Calculated properties

Cu2 Ir2 Ni1 Ru3 [C222] | DFT (PBEsol) | DOS near E<sub>F</sub> (about ±0.2 eV): 1.201 states/eV per atom
Al1 Cu2 Rh1 [P4/mmm] | DFT (PBEsol) | ΔH<sub>f</sub>: -0.44 eV atom⁻¹
Cr3 N4 Ti1 [Pm-3m] | DFT (PBE) (remark: doubtful) | DOS near E<sub>F</sub> (about ±0.2 eV): 0.507 states/eV per atom
Ga3 Ru1 [P4<sub>2</sub>/mnm] | DFT (PBEsol) | ΔH<sub>f</sub>: -0.40 eV atom⁻¹